Computed values

L12 Cu3Au, (1 1 1) face, film thickness 11.0 Å | PET-OMAD-S (machine-learned potential) | E_surf 1.4 J/m2
Pd2BiSb (P-6m2), (11-20) face, film thickness 6.3 Å | DFT-PBE | E_surf 0.7 J/m2
CaGeN2 (I-42d), (110) surface, 7.7 Å film | DFT-PBEsol | E_surf 1.4 J/m2
4H-ZnS (P63mc), (11-20) surface, 3.8 Å film | DFT-PBE | E_surf 0.3 J/m2
W3Mo4 (C2/m), (001) surface, 10.5 Å film | PET-MAD-S 1.6 (machine-learned potential) | E_surf 3.4 J/m2
o-HfO2 (Pca2_1), (1 0 0) face, film thickness 10.4 Å | PW91 (remark: doubtful: it includes the strain energy of another functional's geometry) | E_surf 1.3 J/m2
Cu3Au-type VPt3, (1 1 1) face, film thickness 11.3 Å | DFT-PBE | E_surf 1.7 J/m2
hexagonal close-packed Lu, (0001) face, film thickness 21.9 Å | DFT-PBEsol (remark: doubtful: it includes the strain energy of another functional's geometry) | E_surf 1.3 J/m2
FeCoO2 (P4/mmm), (1 1 0) face, film thickness 8.5 Å | MACE-MPA-0 (machine-learned potential) (remark: not the ground state) | E_surf 0.8 J/m2
ZrSiO4 (I4_1/amd), (1 1 0) face, film thickness 9.4 Å | WC (remark: doubtful: it includes the strain energy of another functional's geometry) | E_surf 1.3 J/m2
hcp Zn (P6_3/mmc), (10-10) face, film thickness 6.9 Å | PET-OMAD-S (machine-learned potential) | E_surf 0.7 J/m2; vs measured: Zn (P63/mmc): mean surface energy = 0.83 J/m² (solid at melting point)
tetragonal rutile VO2, (1 0 0) face, film thickness 9.2 Å | DFT-PBE | E_surf 0.5 J/m2
TaInS2 (P-6m2), (11-20) face, film thickness 8.3 Å | DFT-PBE | E_surf 1.1 J/m2
β-NiMn, (1 1 0) face, film thickness 4.1 Å | vdW-DF2 (remark: doubtful: it includes the strain energy of another functional's geometry) | E_surf 1.6 J/m2
TlVO3 (Pbcm), (010) surface, 21.9 Å film | DFT (r2SCAN) | E_surf 0.2 J/m2
ferroelectric LiTaO3, (11-20) face, film thickness 7.7 Å | MACE-MPA-0 (machine-learned potential) | E_surf 1.2 J/m2